DFT results

r²SCAN predicts that NdPt2Si2 [P4/nmm] has a states at the Fermi level per eV per atom of its element (Nd 5d) of 0.70, a states at the Fermi level per eV per atom of its element (Pt 5d) of 0.32 and a states at the Fermi level per eV per atom of its element (Si 3p) of 0.34.

r²SCAN predicts that Ir3RhCa2Sb4 [P-4m2] has a states at the Fermi level per eV per atom of its element (Ca 3d) of 0.28, a states at the Fermi level per eV per atom of its element (Rh 4d) of 0.64, a states at the Fermi level per eV per atom of its element (Ir 5d) of 0.42, a states at the Fermi level per eV per atom of its element (Sb 5s) of 0.022 and a states at the Fermi level per eV per atom of its element (Sb 5p) of 0.30.

r²SCAN predicts that Au3Cu2 [C2/m] has a states at the Fermi level per eV per atom of its element (Cu 3d) of 0.11 and a states at the Fermi level per eV per atom of its element (Au 5d) of 0.080.

r²SCAN gives Ga3Pt4Ge [Pm] a states at the Fermi level per eV per atom of its element (Pt 5d) of 0.18, a states at the Fermi level per eV per atom of its element (Ga 4s) of 0.057, a states at the Fermi level per eV per atom of its element (Ga 4p) of 0.31, a states at the Fermi level per eV per atom of its element (Ge 4s) of 0.060 and a states at the Fermi level per eV per atom of its element (Ge 4p) of 0.39.